Simulation summary

Within r²SCAN, Zr3CuAu5Al3 (Imm2) is found to have a density of states within about 0.4 eV of the Fermi level of 0.285 states/eV per atom. Within HSE06, Ni2LaSi2 (I4/mmm, tetragonal) is found to have a density of states within about 0.4 eV of the Fermi level of 0.529 states/eV per atom and a highest zone-centre vibration of the computed cell of 326.3 cm⁻¹. MoB2 (P63/mmc) was studied in rSCAN, where its density of states within about 0.4 eV of the Fermi level equals 0.258 states/eV per atom. Within MS2, SnGa2PdCa (Fmm2, orthorhombic) is found to have a density of states within about 0.4 eV of the Fermi level of 0.351 states/eV per atom. AgPt2Sc (P4/mmm, tetragonal) was studied in PBEsol, where its density of states within about 0.4 eV of the Fermi level equals 0.187 states/eV per atom. CrCuSrAs2 (F222, orthorhombic) was studied in r²SCAN+rVV10, where its density of states within about 0.4 eV of the Fermi level equals 0.380 states/eV per atom, its spin polarisation near the Fermi level equals 90.36 % and its largest spin moment on one atom equals 3.187 μB. ordered ZrMoAl0.75Ga0.25 (Amm2, orthorhombic) ((001)-plane biaxial strain: -1.2%) was studied in r²SCAN, where its density of states within about 0.4 eV of the Fermi level equals 0.502 states/eV per atom and its mean in-plane stress, positive in tension equals -3.611 GPa. Within PBEsol, La2AsTe (C2/m, monoclinic) is found to have a density of states within about 0.4 eV of the Fermi level of 0.442 states/eV per atom. Within LDA, BaCoIrCu (Cm) is found to have a density of states within about 0.4 eV of the Fermi level of 0.804 states/eV per atom, a spin polarisation near the Fermi level of -26.81 % and a largest spin moment on one atom of 1.048 μB. Within PBEsol+SOC, Ni4Ru2PtIrSi4 (I4mm, tetragonal) is found to have a density of states within about 0.4 eV of the Fermi level of 0.833 states/eV per atom, a largest spin moment on one atom of 0.202 μB and a largest orbital moment on one atom, in size of 0.010 μB. SrAgSi3 (Fmm2) was studied in optB86b-vdW, where its density of states within about 0.4 eV of the Fermi level equals 0.260 states/eV per atom. Al3Fe3PtRu2Ti3 (Imm2, orthorhombic) was studied in HSEsol, where its density of states within about 0.4 eV of the Fermi level equals 0.462 states/eV per atom. Within mBEEF, Al4NbZr (P6/mmm, hexagonal) is found to have a density of states within about 0.4 eV of the Fermi level of 0.707 states/eV per atom. Ni3Ru3Mo2NbW3 (P-1, triclinic) was studied in BEEF-vdW (remark: doubtful: the average over energy may be far from the value at the Fermi level itself, and can even change the other way), where its density of states within about 0.4 eV of the Fermi level equals 0.703 states/eV per atom. As measured, NiO (Fm-3m) has an ordered moment of 1.81 μB (single crystal, for Ni, form factor extrapolated to Q = 0, neutron diffraction). cubic nickel(II) oxide was studied in LDA (remark: not the ground state), where its density of states within about 0.4 eV of the Fermi level equals 0.943 states/eV per atom and its largest spin moment on one atom equals 0.000 μB. ZnCuTi4 (P4/mmm, tetragonal) was studied in r²SCAN+D3(BJ), where its density of states within about 0.4 eV of the Fermi level equals 0.782 states/eV per atom. Sr2MoWO6 (P-1) was studied in HSE06, where its density of states within about 0.4 eV of the Fermi level equals 0.300 states/eV per atom and its highest zone-centre vibration of the computed cell equals 716.2 cm⁻¹. TaNi2Ge3 (P4/mmm) was studied in SCAN+rVV10, where its density of states within about 0.4 eV of the Fermi level equals 0.516 states/eV per atom. Pd2LaMg2 (Fmmm, orthorhombic) was studied in SOGGA, where its density of states within about 0.4 eV of the Fermi level equals 0.519 states/eV per atom. Within r²SCAN, BiY6O12 (R-3, rhombohedral) (-2.4% [0001] uniaxial strain, lateral dimensions fixed) is found to have a density of states within about 0.4 eV of the Fermi level of 0.552 states/eV per atom, an energy relative to the unstrained cell of 6.783 meV/atom and a uniaxial stress, positive in tension of -6.668 GPa. L12 Rh3V was studied in r²SCAN+rVV10, where its density of states within about 0.4 eV of the Fermi level equals 0.666 states/eV per atom. Within GAM, LaZrPb (P4/nmm) is found to have a density of states within about 0.4 eV of the Fermi level of 1.456 states/eV per atom. ordered Sr0.5Ca0.5Sb2 (P-1, triclinic) was studied in r²SCAN-L, where its density of states within about 0.4 eV of the Fermi level equals 0.289 states/eV per atom and its energy of mixing from SrSb2 and CaSb2 in the P21/m structure equals 8.482 meV/atom. ordered Ba2Sb0.25As0.75 (Amm2, orthorhombic) was studied in PBEsol, where its density of states within about 0.4 eV of the Fermi level equals 0.670 states/eV per atom, its highest zone-centre vibration of the computed cell equals 132.6 cm⁻¹ and its energy of mixing from Ba2As and Ba2Sb in the I4/mmm structure equals 7.932 meV/atom.